DFT results

Q: What does r2SCAN+rVV10 give for Mg30HgZnSe31 (magnesium mercury zinc selenide) [Pm, monoclinic]?
A: The volumetric mass density is 4.43 g/cm^3, the signed distance to the hull of all other phases (positive above) is 35 meV per atom and the E_coh is 3.62 eV/atom.

Task: estimate the LDA result for S3SeSi8Zr12 [P-1, triclinic].
Answer: volumetric mass density 6.04 g/cm^3, signed distance to the hull of all other phases (positive above) 45 meV per atom and DOS at E_F 0.29 per eV per atom

Task: estimate the r²SCAN result for SrO2 [I4/mcm].
Answer: volumetric mass density 4.86 g/cm^3, signed distance to the hull of all other phases (positive above) 146 meV per atom and E_coh 4.43 eV/atom
Measurements on SrO2 (tetragonal, I4/mmm) find a density of 4.7 g/cm³.

Task: estimate the r2SCAN+rVV10 result for Li3RbSb2Sc2Te2 [R3m, rhombohedral].
Answer: volumetric mass density 4.55 g/cm^3, signed distance to the hull of all other phases (positive above) 89 meV per atom and E_coh 3.56 eV/atom

Q: What does r2SCAN+D4 give for 3R-S2W?
A: The volumetric mass density is 7.53 g/cm^3 and the signed distance to the hull of all other phases (positive above) is -920 meV per atom.
In the lab, it shows a density of 7.73 g/cm³ (3R).

Task: estimate the r²SCAN result for BeWN2 (beryllium tungsten nitride) [P6_3mc, hexagonal].
Answer: volumetric mass density 10.35 g/cm^3, signed distance to the hull of all other phases (positive above) -92 meV per atom and E_coh 6.25 eV/atom

Task: estimate the r²SCAN result for ZnCr2O4 [Fd-3m].
Answer: volumetric mass density 5.39 g/cm^3, signed distance to the hull of all other phases (positive above) -58 meV per atom and E_coh 5.11 eV/atom
In experiments on it, the density is 5.29 g/cm³ (298 K).

Q: What does r²SCAN give for ScNi intermetallic [Pm-3m, cubic]?
A: The volumetric mass density is 5.53 g/cm^3, the E_coh is 4.79 eV/atom and the DOS at E_F is 0.646 per eV per atom.

Q: What does r²SCAN give for NiAsP [Cc]?
A: The volumetric mass density is 5.63 g/cm^3, the signed distance to the hull of all other phases (positive above) is 80 meV per atom and the E_coh is 3.91 eV/atom.

Q: What does r²SCAN give for KW6Te8 (potassium tungsten telluride) [R-3, rhombohedral]?
A: The volumetric mass density is 8.98 g/cm^3, the signed distance to the hull of all other phases (positive above) is 73 meV per atom, the E_coh is 4.63 eV/atom and the DOS at E_F is 0.35 per eV per atom.

Task: estimate the r2SCAN+rVV10 result for K2Sc9Te10 (potassium scandium telluride) [P-3m1, trigonal].
Answer: volumetric mass density 4.97 g/cm^3, signed distance to the hull of all other phases (positive above) 56 meV per atom, E_coh 4.38 eV/atom and DOS at E_F 0.40 per eV per atom

Q: What does r2SCAN+rVV10 give for CsHf2Ti4GaSi9Te2 [P-4m2]?
A: The volumetric mass density is 6.16 g/cm^3 and the DOS at E_F is 0.191 per eV per atom.

Q: What does r²SCAN give for Ca2ScTaO6 (calcium scandium tantalum oxide) [R3, rhombohedral]?
A: The volumetric mass density is 5.36 g/cm^3, the signed distance to the hull of all other phases (positive above) is 20 meV per atom and the E_coh is 6.78 eV/atom.

Q: What does r²SCAN give for PbSm2ZrO7 (lead samarium zirconium oxide) [Pmm2, orthorhombic]?
A: The volumetric mass density is 7.67 g/cm^3.

Q: What does r²SCAN give for O32TeTi15 [Fmm2, orthorhombic]?
A: The volumetric mass density is 4.43 g/cm^3, the signed distance to the hull of all other phases (positive above) is 38 meV per atom and the E_coh is 6.55 eV/atom.

Task: estimate the HSE06 result for La3ThW6O24 [P1] (no spin).
Answer: volumetric mass density 6.91 g/cm^3